When an O atom (in MoO2; bonded to Mo, and to Ru of the surface) of the adsorbed product of the step MoO2Cl* → MoO2* + Cl* (earlier: MoO2Cl2 dissociates at its bond to Cl) on clean (0001) surface of ruthenium (surface coverage 0.99 nm⁻²) is calculated with r2SCAN ΔSCF on r2SCAN+rVV10 geometries (remark: its lab check passed, but had no case like this; the product may have lower forms), the O 1s core-level binding energy relative to E$_F$ (calibrated against one experimental peak) is 529.42 eV.

When a Zn atom (with a share of the trapped electrons; neighbours O at 1.95, 2.00 and 2.02 Å; nearest metal Zn at 2.62 Å; 1.8 Å from the defect) at an O vacancy (charge 0; the missing O was bonded to 4 Zn; nearest metals Zn at 1.6 Å, Zn at 1.7 Å, Zn at 1.8 Å, Zn at 1.9 Å and Zn at 2.7 Å) in non-crystalline In–Ga–Zn oxide with [In]:[Ga]:[Zn] = 1:3:6 is calculated with DFT-r2SCAN (remark: such values missed their lab check; a learned potential made the glass), the C_Q(⁶⁷Zn) is 15.2 MHz and the asymmetry parameter of the nuclear quadrupole interaction is 0.60.

We ran optB88-vdW//rev-vdW-DF2 on the reaction Pt(CH3)(cod)* → Pt(cod)* + CH3* on Si-terminated PtSi(011) (axes b < a < c) (cod: 1,5-cyclooctadiene) (remark: the same calculation in rev-vdW-DF2 missed its lab check) and found that its reaction barrier measured from the adsorbed reactant is 0.41 eV.

When polar orthorhombic (Pca21) Hf0.5Zr0.5O2 with Sc on 6.25% of the cation sites and compensating vacancies on 1.56% of the O sites ((001) film at 0% biaxial strain, one quasi-random Hf15Zr15Sc2O63 cell, lowest unconstrained path found for polarization reversal in 32 formula units) is calculated with DFT (LDA) (remark: not checked against measurements; the path passes a structure below both polar states), the switching barrier E$_b$ is 32.6 meV per formula unit.

We ran optB88-vdW//rev-vdW-DF2 on Mo(110) with adsorbed CH$_3$NCH$_2$ (remark: the same calculation in rev-vdW-DF2 missed its lab check) and found that its ΔE$_{ads}$ (negative for stable adsorption) is -2.59 eV and its ΔE$_f$ (vs. CH$_4$(g), NH$_3$(g), H$_2$(g)) is 0.46 eV.

We ran r2SCAN + SOC on Y3Ag3Ga8 (Immm) (r2SCAN structure, axes a < b < c) and found that its areal ballistic conductance for transport normal to the (001) plane is 0.234 ×10¹⁵ S/m², its areal ballistic conductance for transport normal to the (100) plane is 0.252 ×10¹⁵ S/m², its areal ballistic conductance for transport normal to the (010) plane is 0.168 ×10¹⁵ S/m², its areal ballistic conductance for transport normal to the (110) plane is 0.242 ×10¹⁵ S/m², its areal ballistic conductance for transport normal to the (101) plane is 0.248 ×10¹⁵ S/m² and its areal ballistic conductance for transport normal to the (011) plane is 0.208 ×10¹⁵ S/m².

We ran RPBE + harmonic transition-state theory on rescaled r2SCAN geometries and vibrations on interstitial N (N$_{i}$) diffusion in IrSi (Pnma, orthorhombic) (along [010], the fastest diffusion direction) (remark: not checked against measurements; reaching this path from the most stable site may cost more) and found that its log10 of the diffusion coefficient in m²/s at 100 °C is -21.3, its log10 of the diffusion coefficient in m²/s at 400 °C is -14.6, its log10 of the diffusion coefficient in m²/s at 800 °C is -11.5, its Arrhenius activation energy E$_a$ of diffusion at 400 °C is 1.12 eV and its log10 of the diffusion pre-exponential factor D$_0$ (m²/s) at 400 °C is -6.3.

When Nb on Ru's site at the antiphase boundary on (110) in RuAl (Pm$\bar{3}$m, cubic) (R = 1/2[1$\bar{1}$1], after in-plane sliding away from the ideal structure) is calculated with DFT-r2SCAN (remark: not checked against measurements; the reference site may not be converged), the E$_{seg}$ at the site nearest the fault plane, negative for binding is -0.073 eV.

When aluminum-doped tetragonal Hf$_{0.5}$Zr$_{0.5}$O$_2$ (space group P42/nmc) with Al on 12.5% of its cation sites and compensating vacancies on 3.12% of its O sites (unstressed, disorder represented by a single Hf$_{14}$Zr$_{14}$Al$_4$O$_{62}$ quasirandom cell) is calculated with DFT-HSE06 (remark: not checked against measurements; the tetragonal cell is distorted, and is tetragonal only on average), the short lattice constant of the pseudocubic cell is 5.036 Å, the second-longest pseudocubic lattice parameter is 5.063 Å and the longest edge of the pseudocubic cell is 5.147 Å.

When a Zn atom (bonded to 4 O at 1.91 to 2.10 Å; 2.7 Å from the defect's centre; 0.4 Å into the amorphous InGaZnO4 from the interface) at an O vacancy with added 2 H (charge +4; 0.8 Å into the amorphous SiO2 from the interface) in a stack of amorphous SiO$_2$ on an amorphous InGaZnO$_4$ substrate is calculated with HSE06 ΔSCF (remark: atoms' shifts narrowly missed their lab check; one small model of the interface; includes a wider rearrangement of the stack; the passivant doesn't stay bonded at the defect), the E$_B$(Zn 2p, with defect) − E$_B$(Zn 2p, same atom without defect) is 1.28 eV.

We ran transition-state theory with Eckart tunneling on ωB97M-V//ωB97X-D3(BJ) on gas-phase ligand exchange between TiF$_4$ and Al(C$_2$H$_5$)$_3$ to form Ti(C$_2$H$_5$)F$_3$ and Al(C$_2$H$_5$)$_2$F (remark: not checked against measurements; overstated, as the saddle lies below the reactants) and found that its log10 P$_{rxn}$ (per collision, T = 100 °C, high-pressure limit) is 0.0, its log10 P$_{rxn}$ (per collision, T = 200 °C, high-pressure limit) is -0.1, its log10 P$_{rxn}$ (per collision, T = 300 °C, high-pressure limit) is -0.7 and its log10 P$_{rxn}$ (per collision, T = 400 °C, high-pressure limit) is -1.3.

When the reaction Ir(C2H4)* → Ir* + C2H4* on Ir(111) precovered with 3.9 CO per nm² (slab cell with a surface area of 1.03 nm²) is calculated with rev-vdW-DF2 (remark: this method puts whole depositions too far uphill), the ΔE$_r$ (each adsorbed species calculated separately) is 1.08 eV.

When the aqueous reaction Si(NH2)3(NHBH2) + H2O → BH2(NH2) + Si(OH)(NH2)3 (undissociated molecules at 1 mol/L in pure water, no explicit solvent) is calculated with PBE0-D3(BJ)/SMD//B3LYP-D4 (remark: checked against only a few measurements), the Gibbs free energy change for the reaction at 25 °C is -55.0 kJ/mol.

When an O atom (neighbours Zn at 2.10 Å (which has 5 O), In at 2.10 Å (5 O), In at 2.20 Å (5 O), In at 2.27 Å (6 O); 2.49 Å from the defect) at interstitial H (charge 0; as H on metal; nearest metals Zn at 1.8 Å, In at 2.4 Å, Ga at 2.7 Å, In at 3.0 Å and Ga at 3.1 Å) in non-crystalline In–Ga–Zn oxide with [In]:[Ga]:[Zn] = 10:1:1 is calculated with DFT-r2SCAN (remark: a learned potential made the glass; this form is never the stable one in HSE06), the contact hyperfine parameter for O-17 is -15.0 MHz, the principal ¹⁷O HFCC (smallest in magnitude) is -2.8 MHz, the oxygen-17 principal hyperfine parameter A of intermediate magnitude is -2.9 MHz and the principal ¹⁷O hyperfine coupling constant of largest magnitude is -39.3 MHz.

We ran vdW-DF2 on HCl adsorbed on bare β-Mo2N(001) (coverage 0.69 per nm², intact) (remark: the same calculation in r2SCAN+rVV10 missed its lab check; the surface is metastable, as it has a lower form; at best metastable, as a reacted form is lower in r2SCAN+rVV10) and found that its binding energy to the surface (negative if bound) is -0.31 eV.

When Nb on Al's site at the antiphase boundary on (112) in NiAl (Pm$\bar{3}$m, cubic) (fault vector 1/2[11$\bar{1}$]) is calculated with PBEsol on r2SCAN geometries (remark: not checked against measurements), the E$_{seg}$ at the site nearest the fault plane, negative for binding is -0.447 eV.

We ran DFT-r2SCAN on an O atom (neighbours Ga at 1.85 Å (which has 4 O), Zn at 1.93 Å (4 O), Zn at 2.05 Å (4 O), Zn at 2.12 Å (4 O); 3.62 Å from the defect) at an O vacancy holding one H (charge +1; as H on metal; the missing O was bonded to 1 In, 1 Ga and 1 Zn; nearest metals Ga at 1.6 Å, Zn at 2.0 Å, In at 2.4 Å, Zn at 3.5 Å and Zn at 3.7 Å) in non-crystalline In–Ga–Zn oxide with [In]:[Ga]:[Zn] = 2:1:2 (remark: not checked against measurements; a learned potential made the glass; without the cell's charged background, about 0.2 eV higher per unit of positive charge; with the core hole its sign may differ) and found that its initial-state contribution to the O 1s binding energy shift from the average over O atoms in the defect-free film is 0.70 eV and its defect-induced initial-state shift in the O 1s binding energy of the same atom is 0.84 eV.

We ran DFT-r2SCAN on Os replacing Hf in monoclinic HfO$_2$ (P2$_1$/c, monoclinic) (total magnetization (μB): 2 for q = 0, 1 for q = -1) and found that its generalised configuration coordinate offset ΔQ between the 0 and -1 charge states is 1.53 amu^½ Å and its ΔR$_{max}$ between charge states 0 and -1 is 0.12 Å.

When V3B4 (Immm) ((011) top surface, current along [100], single crystal with fully diffuse surfaces) is calculated with r2SCAN + a Boltzmann size-effect model (remark: not checked against measurements; its bulk resistivity comes from a calculation that missed its lab check), the 295 K resistivity of a 5 nm-thick film is 17.3 uOhm cm, the 295 K resistivity of a 10 nm-thick film is 12.9 uOhm cm and the 295 K resistivity of a 20 nm-thick film is 10.6 uOhm cm.

We ran a collision-limit estimate on CCSD(T)//PBE0-D3(BJ) on the gas-phase reaction Hf(OH)3 → Hf(OH)2 + OH (remark: not checked against measurements) and found that its upper-limit estimate of log10(k$_∞$ / s⁻¹) at T = 200 °C is -40.3, its upper-limit estimate of log10(k$_∞$ / s⁻¹) at T = 300 °C is -30.5 and its upper-limit estimate of log10(k$_∞$ / s⁻¹) at T = 400 °C is -23.5.

We ran optB88-vdW//r2SCAN+rVV10 on H2 adsorbed on NH-functionalized TiN(111) with all sites of the next N plane taken by NH (in-plane cell area 0.93 nm²) (remark: not checked against measurements) and found that its non-dissociative adsorption energy (negative if bound) is -0.07 eV.

When CHF3 adsorbed on a free sheet of graphene (coverage 0.77 per nm², intact) is calculated with r2SCAN+rVV10 (remark: not checked against measurements), the binding energy to the surface (negative if bound) is -0.22 eV.

We ran RPBE//rev-vdW-DF2 on H abstraction from adsorbed cyclo[CH$_2$CH$_2$CH$_2$CH$_2$CH$_2$] giving adsorbed cyclo[CH$_2$CH$_2$CH$_2$CH$_2$CH] and adsorbed H on Ni-terminated δ-Ni$_2$Si(100) (b < a < c setting) (remark: not checked against measurements) and found that its ΔE$_r$ (each adsorbed species calculated separately) is 0.59 eV.

When the gas-phase reaction GaH3(CO) → GaH3 + CO is calculated with PBE0-D3(BJ), the reactant Ga-C distance to the leaving group is 2.214 Å, the total Mayer-Wiberg bond order to the leaving ligand is 0.56, the inverse compliance constant of the breaking bond is 43 N/m, the QTAIM charge of the leaving ligand in the reactant is 0.01 e and the vertical bond dissociation energy, electronic energy only is 49 kJ/mol.